We ran LAK ΔSCF on r2SCAN geometries on a Zn atom (with a share of the trapped electrons; neighbours O at 1.88, 1.91 and 1.94 Å; nearest metal Zn at 2.80 Å; 2.42 Å from the defect) at an O vacancy (charge 0; the missing O was bonded to 2 In and 2 Zn; nearest metals Zn at 1.8 Å, In at 2.2 Å, In at 2.2 Å, Zn at 2.4 Å and Zn at 3.1 Å) in amorphous In-Zn-O with In:Zn = 1:3 (remark: not checked against measurements; a learned potential made the glass; it may ionize in a larger cell) and found that its XPS chemical shift ΔEb of the Zn 2p level relative to its mean in the defect-free film is 0.40 eV.